Simulation summary

Task: estimate the DFT (r2SCAN) result for V_O + 2 H near the a-Al$_{2}$O$_{3}$/a-SiO$_{2}$ interface (0.5 Å into the a-SiO$_{2}$ from interface 1) (remark: one site in one model; a metastable level in HSE06; includes a wider rearrangement of the stack; the same calculation in HSE06 missed its lab check).
Answer: Fermi level above the amorphous Al$_{2}$O$_{3}$ VBM at which charge states -1 and -2 have equal formation energy 3.55 eV